Simulation summary

According to ωB97M-V//ωB97X-D3(BJ), the Pt(CO)2(PH3)⁺ + CO dissociation channel of isolated Pt(CO)3(PH3)⁺ (remark: not checked against measurements) has an energy of dissociation at 0 K of 0.62 eV.

At the DD-r2SCAN level, the C-As pair (CSi–AsSi) in Si (lowest-energy configuration for each charge state) (remark: the pair may not be bound) shows a lowest principal value of the force dipole tensor at defect charge q = 0 (positive when it dilates the crystal) of -15.1 eV, a P2 (q = 0), elastic dipole tensor eigenvalue with P1 ≤ P2 ≤ P3 (positive for expansion) of -15.1 eV and a P1 in the 0 charge state (elastic dipole principal values ordered P1 ≥ P2 ≥ P3, positive for dilatation of the crystal) of 1.1 eV.

According to r2SCAN+rVV10, Ga_Ge in free-standing puckered monolayer GeSe (remark: a lower bound, as the guest's own compounds aren't counted; not checked against measurements) has a Ge-rich formation energy for charge state q = 0, with gallium supplied from solid Ga of 0.02 eV and a Se-rich formation energy for charge state q = 0, with gallium supplied from solid Ga of -0.15 eV.

According to PBEsol + Landauer transport, the C11b MoSi2(110) / one sheet of h-BN / C11b MoSi2(110) junction (listed from the bottom up, matched at 1:3:1 surface cells, strained by up to 2.2%, close-packed rows parallel, taking the sheet's zigzag rows) (remark: the same calculation in r2SCAN missed its lab check on sharp joins of pure metals; an idealized interface; sensitive to the cell, as the crystal has few channels) has a resistance-area product of 17.6 fΩ m², a R̄ of 68.4 % and a Landauer conductance divided by cross-sectional area of 0.03898 ×10¹⁵ S/m².

At the r2SCAN+rVV10 level, polar orthorhombic (Pca21) HfO2 with Gd on 6.25% of the cation sites and compensating vacancies on 1.56% of the O sites ((001) film at -3% biaxial strain, one quasi-random Hf30Gd2O63 cell) (remark: not checked against measurements) shows an εr^S (static, mean) of 19.8, a clamped out-of-plane dielectric constant of the film (static) of 22.1, a mean optical dielectric constant of 4.72, a static dielectric constant for E ∥ a (long axis), clamped cell of 17.2, a low-frequency dielectric constant along [010], clamped cell of 20.0 and a clamped static relative permittivity along the polar axis c of 22.1.

According to r2SCAN, antipolar Pbca Hf0.5Zr0.5O2 co-doped with 12.5% La and 6.25% Ce on the cation sublattice and charge-compensated by 3.12% vacancies on the O sublattice (zero stress, one Hf13Zr13La4Ce2O62 special quasirandom structure (SQS)) (remark: not checked against measurements; the antipolar phase is strongly distorted) has a smallest pseudocubic lattice constant of 5.164 Å, a median of the three pseudocubic lattice parameters of 5.192 Å and a longest cell edge in the pseudocubic setting of 5.284 Å.

At the r2SCAN on r2SCAN+rVV10 geometries level, a C atom (in C5H9N2, which has no bond to the surface; bonded to 3 H and N; one of 2 alike) of reacted 1,3-dimethylimidazol-2-ylidene (turned into C5H9N2 (with H from the slab, with no bond to the surface)) on Ru(0001) with one fcc-bound H atom per top-layer Ru atom (adsorbed at an areal density of 0.99/nm²) (remark: other products may be lower) shows an initial-state Bader charge of C (no core hole) of 0.29 e and a range (max − min) of C 1s shifts over like atoms in the initial-state approximation of 0.10 eV.

At the transition-state theory on r2SCAN+rVV10 level, bis(tert-butylimido)bis(dimethylamido)molybdenum adsorbed on a full inhibitor layer of 3-hexyne (bound by hexyne → C6H9* + ½ H2; 2.8 per nm²) on bare TiN(100) (1.78 nm² cell, gas at 10 Pa) (remark: not checked against measurements; its electronic state is in doubt; with estimated vibrations) shows a log10 of the equilibrium site occupancy (fraction of sites) by the intact molecule at 250 °C, neglecting reactions of -9.2.

At the r2SCAN level, tetragonal Mo5Si3 (crystal structure from r2SCAN) shows an average carrier speed at the Fermi level of 3.82 ×10⁵ m/s.

According to r2SCAN+rVV10, the ligand transfer O* + SOCl2 → O-SOCl* + Cl*, which hands Cl to a top W atom (originally bonded to 5 O) on clean (001)-oriented slab of monoclinic WO3 (1.08 nm² slab cell) (remark: not checked against measurements; other bonds change too) has a barrier height for the reverse reaction of 0.61 eV.

At the r2SCAN+rVV10 level, the reaction La-O + H2O → La-OH + H-O of one molecule with one La-O bond in a-La2Si2O7 (local geometry of one site picked for a low-energy final state: 2.36 Å bond from the attacked La (7 O ligands) to the leaving O (bound to 3 La, angles to the bond 109° and 110°)) (remark: this method missed its lab check on reaction energies; a learned potential made the glass; other bonds change too; the search is unsure in glasses with a metal; the molecule falls apart with no barrier; the attacked bond doesn't fully break) shows a reaction free energy (25 °C, 1 bar of each gas) of -1.42 eV, a reaction free energy (400 °C, 1 bar of each gas) of -0.82 eV and a reaction free energy (900 °C, 1 bar of each gas) of -0.07 eV.

At the r2SCAN on HSE06 geometries level, the H-H pair (H_i–H_i) in beta-Si3N4 (charge -1, spin 1/2, about Cs symmetry, nucleus: Si with 4 N at 1.74 to 1.85 Å, with the most spin, mean of 2 alike) (remark: this charge is never the stable one; the isotropic part lacks core polarization) shows an isotropic ²⁹Si hyperfine parameter A_iso of -90.5 MHz and a ²⁹Si dipolar hyperfine coupling T (A∥ = a_iso + 2T) of -24.2 MHz.

According to r2SCAN+rVV10, Ir(111) under a methylated silica monolayer that faces it with 4 metal-bound oxygens per Si8O12 cell (a model of a low-k dielectric) (remark: an idealized interface) has a shortest iridium-oxygen distance of 1.98 Å, a shortest iridium-silicon distance of 3.33 Å, a work function including the monolayer's own dipole of 4.45 eV and a Bader charge of the monolayer per cell of -2.12 e.

According to PBEsol, rutile TiO2 with 1 Mg for Ti and 1 O vacancy in 8 formula units (lowest arrangement found, (110) film clamped to the lattice of MoO2, space group P1, the ideal rutile cell's axes a ≤ b, single domain at 0 K and fixed strain) (remark: the same calculation in r2SCAN+rVV10 missed its lab check; for one orientation of the dopants; the cell is polar, so this may be a frozen ferroelectric's response; undoped rutile TiO2 comes out much too soft) has a minimum eigenvalue of the total (electronic + ionic) dielectric tensor of 37.8, a middle eigenvalue of the static dielectric tensor of 38.7 and a maximum principal static relative permittivity of 60.6.

According to r2SCAN, F on O's site in amorphous In-Ga-Zn oxide (In:Ga:Zn = 2:1:3) (charge -1, as a fluoride ion, with two electrons trapped near it, with F bonded to In at 2.17 Å, In at 2.20 Å, In at 2.37 Å) (remark: a learned potential made the glass; in a larger cell the conduction band may take its electrons) has a highest harmonic wavenumber of the defect with the host atoms frozen of 428 cm^-1 and an atoms-in-molecules (AIM) charge on that fluorine atom of -0.82 e.

At the transition-state theory on r2SCAN+rVV10 level, butylamine adsorbed on amorphous SiO2 with 4.1 OH per nm² (1.45 nm² cell, gas at 10 Pa) (remark: not checked against measurements; one patch of a glass that a learned potential made; the slab has a lower form) shows a log10 of the equilibrium site occupancy (fraction of sites) by the intact molecule at 250 °C, neglecting reactions of -1.8.

At the HSE06 on r2SCAN geometries level, an O atom (bonded to 4 In; 2.95 Å from the defect) at an O vacancy holding two H (charge +2; as one H on metal and a hydroxyl; the missing O was bonded to 1 In, 1 Ga and 1 Zn; nearest metals Ga at 1.8 Å, Zn at 2.1 Å, In at 2.1 Å, Ga at 3.0 Å and Zn at 3.6 Å) in non-crystalline In–Ga–Zn oxide with [In]:[Ga]:[Zn] = 2:1:1 (remark: such values missed their lab check; a learned potential made the glass; includes a lasting rearrangement of the glass) shows a ¹⁷O QCC (C_Q) of -2.80 MHz.

According to transition-state theory with Eckart tunneling on r2SCAN-D4//ωB97X-D3(BJ), the gas-phase metathesis Si(CH3)3(N(CH3)2) + AlH3 → SiH(CH3)2(N(CH3)2) + AlH2(CH3) (remark: not checked against measurements) has a log10 k at 100 °C (high-pressure limit, k in cm³ molecule⁻¹ s⁻¹) of -24.2, a log10 k at 200 °C (high-pressure limit, k in cm³ molecule⁻¹ s⁻¹) of -22.4, a log10 k at 300 °C (high-pressure limit, k in cm³ molecule⁻¹ s⁻¹) of -21.1 and a log10 k at 400 °C (high-pressure limit, k in cm³ molecule⁻¹ s⁻¹) of -20.2.

According to optB88-vdW//rev-vdW-DF2, CH2NC(CH3)NCH* dissociation to CHNC(CH3)NCH* + H* on the CoAl(110) surface exposing both Al and Co (remark: not checked against measurements) has a reaction energy relative to isolated adsorbed species, without coadsorbate interactions of -0.22 eV.

According to LAK on r2SCAN geometries, an O atom (neighbours Zn at 1.95 Å (which has 4 O), In at 2.07 Å (6 O), In at 2.12 Å (5 O); 2.42 Å from the defect) at an O vacancy holding two H (charge +1; as two H on metals; the missing O was bonded to 3 In and 1 Zn; nearest metals In at 2.0 Å, Zn at 2.1 Å, In at 2.3 Å, In at 2.5 Å and Zn at 3.6 Å) in non-crystalline In–Ga–Zn oxide with [In]:[Ga]:[Zn] = 2:1:2 (remark: a learned potential made the glass; the structure isn't a minimum in HSE06; this form is never the stable one in HSE06) has a site-projected s spin magnetisation (PAW sphere) of 0.004 electrons and a p contribution to the atom's net spin in its projector augmented-wave (PAW) sphere of 0.119 electrons.

According to PBE0-D3(BJ)//ωB97X-D3(BJ), the gas-phase dissociation Mo(NtBu)2(OH)2 → Mo(NtBu)2(OH) + OH (remark: not checked against measurements) has a bond strength (BDE, 0 K) of 4.30 eV.

At the LC-ωPBE-D3(BJ)/SMD//B3LYP-D4 level, the wet-etch step in which HF and H3O⁺ in water jointly break the Si-O bond of the SiO2 cluster model Si(OH)F2-OSi(OH)3 (3 additional explicit water molecules, 1 M preassociated etchant, associative pathway) (remark: this method missed its lab check; the change with temperature is unreliable) shows a log10 of the pseudo-first-order Eyring rate constant per bond in s⁻¹ at 80 °C and 1 mol/L preassociated etchant of 4.3.

At the r2SCAN+rVV10 level, the reaction Al-O + H2O → Al-OH + H-O of one molecule with one Al-O bond in amorphous Al3O3N (at one 1.77 Å bond picked for a low product, with the attacked Al bonded to 3 O and 1 N, and the leaving O to 3 Al at angles of 92° and 134° to the bond, in the product) (remark: a learned potential made the glass; other bonds change too; the molecule splits at another bond first) shows an attacked-Al Bader charge of 2.46 e, a net Bader charge on the departing O of -1.53 e, an AIM charge on the oxygen atom from the reactant molecule of -1.53 e and a Bader charge on the transferred H atom of 0.64 e.

According to PBEsol + Landauer transport, the bcc Mo(110) metal-to-metal contact with an interfacial layer of melt-quenched MoO2, ca. 4 Å thick (lowest-E of 3 small models, layers in order from the bottom up, parallel close-packed rows) (remark: the same calculation in r2SCAN missed its lab check on sharp joins of pure metals; a learned potential made the glass; the film has reacted with the leads) has a resistance-area product of 3.24 fΩ m², a R̄ of 79.5 % and a Landauer conductance divided by cross-sectional area of 0.2456 ×10¹⁵ S/m².

At the r2SCAN with semicore states level, an O atom (bonded to 1 Ga and 2 Zn at 1.83 to 1.91 Å) in amorphous InGaZnO4 of low density (5.53 g/cm³) (defect-free, quenched sample 7) (remark: such values missed their lab check; a learned potential made the glass) shows a ¹⁷O QCC (C_Q) of 5.33 MHz.

According to PBEsol on rescaled r2SCAN geometries, the F interstitial (F_i) in Ir [Fm-3m, cubic] (energetically favored site, fluorine surrounded by 4 Ir, supplied by HF decomposition giving off H2) (remark: not checked against measurements) has a heat of solution without zero-point correction of 7.41 eV and a ZPE-corrected solution energy (ZPE from r2SCAN) of 7.39 eV.

At the rev-vdW-DF2 level, B in place of one Ta atom 3.3 Å below the Si-terminated TaSi2(10-12) surface (B relaxes off the site) (remark: this method missed its lab check on pure metals; metastable, as the impurity lies lower away from the site; reference state: metastable, as the impurity lies lower away from the site) shows an impurity segregation energy, E(this site) − E(same site type 4.2 Å deep) of -0.94 eV.

According to r2SCAN, Al at the Ru/TiN coincidence phase boundary, (0001) plane of Ru against the Ti-terminated (111) plane of TiN (solute on an Ru site 3.2 Å from the interface, one per 1.01 nm², 16:13 cell match, 13.9° rotation, TiN strain 0.3% and 0.3%) (remark: not checked against measurements; an idealized interface, with no sites tried inside the TiN) has an E_seg vs. substitutional solute in bulk Ru (E_seg < 0: segregation favored) of -0.27 eV.

At the PBEsol on r2SCAN+rVV10 geometries level, a Pca2_1 ZrO2 (011) slab in vacuum (4 cation layers) (c as the polar axis, 1 O²⁻ taken from the negative surface and placed on the positive one per 1×2 cell of area 76 Å², polarity that of the as-cut slab) (remark: not checked against measurements) shows a bulk energy difference ΔE, parent phase minus monoclinic (P21/c) phase of 52.3 meV per cation.

At the DLPNO-CCSD(T)/CBS//B3LYP-D4 plus ωB97M-V/SMD solvation level, the Si–O bond-breaking step in the wet etching of SiO2 (modeled by the Si(OH)3-OSiH3 cluster) by aqueous HO2⁻ with retention of the etchant's O–O bond (extra explicit waters: 3, etchant: 1 M, mechanism: associative) (remark: this method missed its lab check) shows a complexation free energy at 25 °C (reactant complex minus separated reactants) of -16.4 kJ mol⁻¹, a free energy of the Si–O bond-forming transition state TS1 relative to the isolated reactants at 25 °C of 21.7 kJ mol⁻¹, a Gibbs free energy of the intermediate (adduct) relative to the separated reactants at 25 °C of 5.1 kJ mol⁻¹, a relative free energy of TS2 at 25 °C (Si-O cleavage, separated reactants taken as zero) of 51.8 kJ mol⁻¹ and a ΔG of the product complex vs. separated reactants (25 °C) of 9.4 kJ mol⁻¹.

According to r2SCAN+rVV10, monolayer SnSe2 on a polar monolayer of α-In2Se3-type Ga2Se3 (1×1 on 1×1 cells, the polar layer strained to fit, as the polar layer's dipole switches from away from SnSe2 to toward it) (remark: not checked against measurements; rough, as the gap is nearly or fully closed) has a ΔE/A of 0.81 meV/Å², a ΔVBO (SnSe2 VBM − polar-layer VBM) of -1.208 eV, a ΔCBO (SnSe2 CBM − polar-layer CBM) of -1.333 eV and a change in the site-averaged electrostatic potential difference (SnSe2 minus polar layer) of 1.165 V.

At the r2SCAN+rVV10 level, an MFM capacitor at 0 V (ferroelectric: tetragonal P4mm PbTiO3 (001), both electrodes: Rh (001)) (17 cation planes thick, ending in TiO2, fcc Rh strained to fit the film, abrupt single-domain model, planes counted from the interface that the polarization points away from) (remark: not checked against measurements) shows an average cation charge from Bader analysis in cation layer 1 of 2.21 e, an average cation charge from Bader analysis in cation layer 2 of 1.44 e, an average cation charge from Bader analysis in cation layer 3 of 2.30 e, an average cation charge from Bader analysis in cation layer 4 of 1.43 e, an average cation charge from Bader analysis in cation layer 5 of 2.30 e and an average cation charge from Bader analysis in cation layer 6 of 1.43 e.